We ran RPA@r2SCAN on TlAsTe2 [R3m, no. 160] and found that its ΔEf is -0.1 eV atom⁻¹.